Calculated properties

[r2SCAN meta-GGA] monoclinic SrCaBi2F10 (C2): mean interatomic distance between strontium and its 8 nearest neighbouring atoms = 2.572 angstrom, mean interatomic distance between calcium and its 8 nearest neighbouring atoms = 2.495 angstrom